Calculated properties

compound, symmetry, functional, result, experiment
Mn2GaC MAX phase, -, r2SCAN+rVV10, density 7.11 g/cc; signed distance to the hull of all other phases (positive above) -30 meV atom⁻¹; E_coh per atom 4.62 eV/atom; D(E_F) 0.37 per eV per atom, density = 6.96 g/cm³ (theoretical density from lattice parameters)
SrLa7Y24O48, #2, HSE06, density 5.25 g/cc; signed distance to the hull of all other phases (positive above) 46 meV atom⁻¹, -
PrIrSn2, #71, r2SCAN, volume 24.1 Å³/atom, -
beta-dimolybdenum nitride, -, r2SCAN+rVV10, net magnetization 0.00 μB/atom, -